formula & space group & method & theoretical band gap [eV] \\
\hline
C2H4Sb4 & P21/c, #14 & HSE12s & 0.00 \\